Computed values

Compound; Symmetry; System; Theory; Remark; Result
LaTaGe; P4/nmm; (100) surface, 8.1 Å film; DFT-HSE06; doubtful: it includes the strain energy of another functional's geometry; surface energy per unit area 1.55 J/m²
Ca2Cu4GaSi3; P-4m2; neutral vacant calcium site, 30-atom cell, μ_i = μ_i(pure element); mBEEF; doubtful: it includes the strain energy of another functional's geometry; formation enthalpy 3.61 eV